At the PW6B95-D3(BJ)//ωB97X-D3(BJ) level, the exit-channel complex of the gas-phase TaCl₅ + AlI₃ → TaCl₄I + AlClI₂ ligand exchange (singlet) (remark: not checked against measurements) shows an enthalpy relative to the separated reactants at 298 K of -96.7 kJ mol⁻¹.
At the r2SCAN-D4//ωB97X-D3(BJ) level, an intermediate in the gas-phase ligand-exchange reaction TiBr₄ + Al(CH₃)₃ → Ti(CH₃)Br₃ + Al(CH₃)₂Br (singlet, with both the old and the new bonds) (remark: not checked against measurements) shows an enthalpy relative to the separated reactants at 298 K of -23.1 kJ mol⁻¹.
According to PW6B95-D3(BJ)//ωB97X-D3(BJ), the pre-reaction complex of the gas-phase ligand exchange HfCl₄ + SiH₃N(CH₃)₂ → Hf(N(CH₃)₂)Cl₃ + SiH₃Cl (singlet) (remark: not checked against measurements) has an enthalpy relative to the separated reactants at 298 K of -75.5 kJ mol⁻¹.
According to PW6B95-D3(BJ)//ωB97X-D3(BJ), the reactant complex of the gas-phase reaction HfCpCl3 + SiF(OSiH3)3 → HfCl3F + Si(OSiH3)3(cyclo[CHCHCHCHCH]) (singlet; second reactant: a molecular model of a fluoride; surface modeled: silica) (remark: not checked against measurements) has an enthalpy relative to the separated reactants at 298 K of -36.9 kJ mol⁻¹.
At the ωB97M-V//ωB97X-D3(BJ) level, the reactant complex of the gas-phase reaction MoOF4 + Si(CH3)(OSiH3)3 → MoO(CH3)F3 + SiF(OSiH3)3 (singlet; second reactant: a molecular model of a methyl; surface modeled: a low-k organosilicate) (remark: not checked against measurements) shows an enthalpy relative to the separated reactants at 298 K of -60.5 kJ mol⁻¹.
At the r2SCAN-D4//ωB97X-D3(BJ) level, the reactant complex of the gas-phase insertion Si(CH3)3(N(CH3)2) + SiCl2 → CH3N(CH3)Si(CH3)2SiCl2CH3 (singlet) (remark: not checked against measurements) shows an enthalpy relative to the separated reactants at 298 K of -99.7 kJ mol⁻¹.
According to r2SCAN-D4//ωB97X-D3(BJ), an intermediate of the gas-phase oxidative addition RuCl2(CO)2 + H2 → RuH2Cl2(CO)2 (singlet, with both the old and the new bonds) (remark: not checked against measurements) has an enthalpy relative to the separated reactants at 298 K of -17.8 kJ mol⁻¹.
At the ωB97M-V//ωB97X-D3(BJ) level, the exit-channel complex of the gas-phase AlH(CH₃)₂ + SiH₂Cl₂ → AlH₂(CH₃) + SiHCl₂CH₃ ligand exchange (singlet) (remark: not checked against measurements) shows an enthalpy relative to the separated reactants at 298 K of -49.5 kJ mol⁻¹.
At the PBE0-D3(BJ)//ωB97X-D3(BJ) level, the reactant complex for gas-phase oxidative addition of CH₃CH₂I to Co(CO)₂(NO) to give Co(C₂H₅)I(CO)₂(NO) (singlet) (remark: not checked against measurements; spin-contaminated) shows an enthalpy relative to the separated reactants at 298 K of -71.2 kJ mol⁻¹.
At the ωB97M-V//ωB97X-D3(BJ) level, the initial complex of MoO₂I₂ with AlH₃ on the gas-phase ligand-exchange pathway to MoH(O)₂I + AlH₂I (singlet) (remark: not checked against measurements) shows an enthalpy relative to the separated reactants at 298 K of -79.0 kJ mol⁻¹.
At the ωB97M-V//ωB97X-D3(BJ) level, the reactant complex of the gas-phase silylation TaF5 + SiH2Cl2 → Ta(SiHCl2)F4 + HF (singlet) (remark: not checked against measurements) shows an enthalpy relative to the separated reactants at 298 K of -32.2 kJ mol⁻¹.
According to PW6B95-D3(BJ)//ωB97X-D3(BJ), an intermediate in the gas-phase oxidative addition of H₂ to RhCl(PF₃)₂ to give RhH₂Cl(PF₃)₂ (singlet, with both the old and the new bonds) (remark: not checked against measurements) has an enthalpy relative to the separated reactants at 298 K of -39.4 kJ mol⁻¹.
At the r2SCAN-D4//ωB97X-D3(BJ) level, the product-side complex on the gas-phase pathway from MoOF₄ + Si(NH₂)₄ to MoO(NH₂)F₃ + SiF(NH₂)₃ (singlet; second reactant: a molecular model of an amino group; surface modeled: silicon nitride) (remark: not checked against measurements) shows an enthalpy relative to the separated reactants at 298 K of -132.7 kJ mol⁻¹.
According to r2SCAN-D4//ωB97X-D3(BJ), the product complex of the gas-phase reaction Al(CH3CH(CH3)O)(CH3)2 + Si(OH)(OSiH3)3 → Al(CH3)2(OH) + Si(OSiH3)3(OCH(CH3)2) (singlet; second reactant: a molecular model of a lone silanol; surface modeled: silica) (remark: not checked against measurements) has an enthalpy relative to the separated reactants at 298 K of -107.0 kJ mol⁻¹.
According to PW6B95-D3(BJ)//ωB97X-D3(BJ), the reactant complex of the gas-phase ligand exchange Si(CH3)3(N(CH3)2) + Zn(C2H5)2 → Si(CH2CH3)(CH3)3 + Zn(N(CH3)2)(C2H5) (singlet) (remark: not checked against measurements) has an enthalpy relative to the separated reactants at 298 K of -35.9 kJ mol⁻¹.
At the PBE0-D3(BJ)//ωB97X-D3(BJ) level, the reactant complex of the gas-phase abstraction Ni(tmeda)Cl2 + OH → Ni(CH3N(CH3)CH2CHN(CH3)CH3)Cl2 + H2O (doublet; tmeda: tetramethylethylenediamine) (remark: not checked against measurements; spin-contaminated) shows an enthalpy relative to the separated reactants at 298 K of -98.8 kJ mol⁻¹.
According to PW6B95-D3(BJ)//ωB97X-D3(BJ), the Mo(CO)₅···SiF(OH)(OSiH₃)₂ precursor complex en route to MoH(OSiF(OSiH₃)₂)(CO)₅ in the gas phase (singlet; second reactant: a molecular model of a silanol beside a fluoride; surface modeled: silica) (remark: not checked against measurements) has an enthalpy relative to the separated reactants at 298 K of -90.5 kJ mol⁻¹.
According to ωB97M-V//ωB97X-D3(BJ), the MoO₂Br₂···Si(OOH)(OSiH₃)₃ precursor complex en route to MoO(OOSi(OSiH₃)₃)(OH)Br₂ in the gas phase (singlet; second reactant: a molecular model of a hydroperoxide; surface modeled: silica) (remark: not checked against measurements) has an enthalpy relative to the separated reactants at 298 K of -47.2 kJ mol⁻¹.
According to PBE0-D3(BJ)//ωB97X-D3(BJ), the reactant complex of the gas-phase ligand exchange SiH2I2 + AlCl3 → SiHClI2 + AlHCl2 (singlet) (remark: not checked against measurements) has an enthalpy relative to the separated reactants at 298 K of -50.4 kJ mol⁻¹.
According to PBE0-D3(BJ)//ωB97X-D3(BJ), the reactant complex of the gas-phase reaction Al(CH3CH(CH3)O)(CH3)2 + SiF(OH)(OSiH3)2 → Al(OSiF(OSiH3)2)(CH3)2 + CH3CH(CH3)OH (singlet; second reactant: a molecular model of a silanol beside a fluoride; surface modeled: silica) (remark: not checked against measurements) has an enthalpy relative to the separated reactants at 298 K of -93.6 kJ mol⁻¹.
At the PW6B95-D3(BJ)//ωB97X-D3(BJ) (ωB97X-V for some structures) level, the product complex of the gas-phase ligand exchange RuF5 + AlH(CH3)2 → RuHF4 + Al(CH3)2F (quartet) (remark: not checked against measurements) shows an enthalpy relative to the separated reactants at 298 K of -466.6 kJ mol⁻¹.
According to r2SCAN-D4//ωB97X-D3(BJ), the entrance-channel complex of the gas-phase MoO₂Cl₂ + N₂H₄ → MoO(NH₂NH)(OH)Cl₂ addition (singlet) (remark: not checked against measurements) has an enthalpy relative to the separated reactants at 298 K of -87.5 kJ mol⁻¹.
According to PBE0-D3(BJ)//ωB97X-D3(BJ), the initial complex of Nb(CH₃)₃Cl₂ with AlH₃ on the gas-phase ligand-exchange pathway to NbH(CH₃)₃Cl + AlH₂Cl (singlet) (remark: not checked against measurements) has an enthalpy relative to the separated reactants at 298 K of -74.2 kJ mol⁻¹.
According to ωB97M-V//ωB97X-D3(BJ), the reactant complex of the gas-phase oxidative addition Mo(CO)5 + Si2H6 → Mo(SiH3)2(CO)5 (singlet) (remark: not checked against measurements) has an enthalpy relative to the separated reactants at 298 K of -86.8 kJ mol⁻¹.